Computed values

Crystal & Case & Theory & Remark & Formation energy (against CH4(g) and H2(g)) [eV] & Change in adsorption energy from the clean surface (positive if weaker) [eV] \\
\hline
CHC adsorbed on Ru(0001) precovered with 3.9 CN per nm² & 1.02 nm² cell & r2SCAN+rVV10//rev-vdW-DF2 & the same calculation in rev-vdW-DF2 missed its lab check on clean surfaces & 2.61 & 0.62 \\